Within MS-B86bl, Al2 Ba1 O9 Sr2 Zr1 in P-3m1 is found to have an E_form of -2.71 eV per atom. indium gallium aluminum antimonide (InGa3Al2Sb6) in P3m1 was studied in PET-OMat-S (machine-learned potential), where its shear modulus (VRH average) equals 24.50 GPa, its aggregate Young's modulus Y (VRH) equals 61.59 GPa, its C11 equals 76.24 GPa, its C12 equals 28.42 GPa, its C13 equals 20.07 GPa and its C33 equals 90.51 GPa. Ga2AlN2As in P3m1 (at 6 GPa) was studied in WC, where its volume per atom equals 13.9 A^3/atom. Within HSE06, Cd1 Cu2 Ge1 S3 Se1 in Cm is found to have a maximum phonon frequency at Γ (simulation cell) of 379.6 cm^-1.